Computed values

cyclo[CH₂CH₂CHCHCH]* on W(110)
functional: rev-vdW-DF2
closest C(ads)–W(surf) contact: 2.22 Å
closest H(ads)–W(surf) contact: 1.98 Å
maximum C–C bond distance in the adsorbate: 1.54 Å
intramolecular C–H bond length of the adsorbed species: 1.18 Å